| compound | case | functional | remark | ⁶⁷Zn quadrupolar coupling constant C_Q [MHz] | electric-field-gradient (EFG) asymmetry η |
|---|---|---|---|---|---|
| reduced-density amorphous InGaZnO₄ (ρ = 4.75 g cm⁻³) | Zn atom (neighbours O at 1.84, 1.87 and 1.94 Å; nearest metal Ga at 2.71 Å; 2.36 Å from the defect) at an O vacancy (charge +2; the missing O was bonded to 1 In, 1 Ga and 1 Zn; nearest metals In at 2.3 Å, Zn at 2.4 Å, Ga at 2.7 Å, Zn at 2.9 Å and Zn at 3.5 Å) | LAK on r²SCAN geometries | such values missed their lab check; a learned potential made the glass; includes a lasting rearrangement of the glass | 51.0 | 0.48 |